Computed values

With GW (G0W0@r²SCAN), we obtain for Mg3Cd4ZnO8 (space group No. 25) a calculated largest gap near EF of 1.905 eV and a calculated gap between the highest occupied and lowest unoccupied levels of 1.905 eV.

With HISS, we obtain for Sr2Rh4Sn3Sb (space group No. 21) a N(E) within ~0.4 eV of EF of 0.381 states/eV per atom.

Calculations on the MgHg2Zn2Se5 (100) surface (space group No. 119) (4.2-Å-thick slab) with MACE-MPA-0 (machine-learned potential) yield a surface energy γ of 0.19 J/m².

Calculations on BaCaPdO3 (space group No. 15) with revTPSS (remark: doubtful: the gap is so narrow that the bands may be inverted) yield a conduction-band effective mass of 0.44 m₀.

With PET-OMat-S (machine-learned potential), we obtain for the Co_Rh defect (site 2 of 2) in RhSi2 (space group No. 12) (site fraction 1/12) an energy of substitution of 0.23 eV.

Calculations on GaGe2Sb (space group I-42d) with WC yield a N(E) within ~0.4 eV of EF of 0.065 states/eV per atom.

Calculations on the neutral N_i defect in SrCa2ZnN (space group No. 123) (relative to the pure elements, supercell of 30 atoms) with DFT-HSE06 (remark: doubtful: it includes the strain energy of another functional's geometry) yield a defect formation energy of -0.95 eV.

Calculations on Sc4CSe3 (space group No. 139) with DFT-PBEsol yield a single-crystal elastic constant C33 of 176.6 GPa, a single-crystal elastic constant C44 of 45.36 GPa, a frequency of the highest optical mode at Γ in the computed cell of 537.5 cm-1, a ν (Hill average) of 0.236, a longitudinal acoustic velocity (polycrystalline average) of 5.995 km s⁻¹ and a speed of sound (shear waves, polycrystal) of 3.525 km s⁻¹.

With DFT-HSE06, we obtain for I substituting for Cl in Fr2PtCl6 (space group Fm-3m) (1 in 24) a calculated largest gap near EF of 2.633 eV and a calculated gap between the highest occupied and lowest unoccupied levels of 2.633 eV.

With DFT-r2SCAN, we obtain for Au3TaSe3S (space group R3m) a harmonic mean of the directional hole effective masses of 0.490 m₀, a G_Hill of 17.07 GPa, a polycrystalline Young's modulus (Hill) of 43.89 GPa, a mixing enthalpy with respect to P-43m Au3TaSe4 and P-43m Au3TaS4 of -3.716 meV atom⁻¹, a ν (Hill average) of 0.285 and a longitudinal acoustic velocity (polycrystalline average) of 2.690 km s⁻¹.

Calculations on the Fe_Rh defect in CrRh3 (space group No. 221) (site fraction 1/24) with PET-OMat-S (machine-learned potential) yield an energy of substitution of 0.25 eV.

Calculations on BaZnBiSb (space group No. 139) with DFT-r2SCAN yield a single-crystal elastic constant C33 of 50.70 GPa, a single-crystal elastic constant C44 of 21.40 GPa, a ν (Hill average) of 0.261, a longitudinal acoustic velocity (polycrystalline average) of 3.113 km s⁻¹, a speed of sound (shear waves, polycrystal) of 1.771 km s⁻¹ and a ΘD (elastic) of 185.8 K.

Calculations on the Au_Cu defect in Sc4AgCu (space group No. 123) (site fraction 1/4) with DFT-r2SCAN yield a cell parameter a of 3.357 Å, a lattice parameter c of 11.07 Å, an average distance from the impurity site to the 8 nearest atoms of 2.885 Å and a ΔV_atom/V_atom of 0.909 %.

With DFT-r2SCAN, we obtain for the Pd_Pt defect in BaPt2Zn4 (space group No. 136) (site fraction 1/8) a N(E) within ~0.4 eV of EF of 0.278 states/eV per atom.

Calculations on a neutral Sr vacancy (12-fold site) in Sr3Zn2Sn2 (space group Immm) (35-atom cell, from the pure elements) with DFT-HSE06 (remark: doubtful: it includes the strain energy of another functional's geometry) yield a defect formation energy of 3.08 eV.

Calculations on Ca5LaN4 (space group No. 12) with DFT (LDA) yield a heat of formation of -1.09 eV atom⁻¹.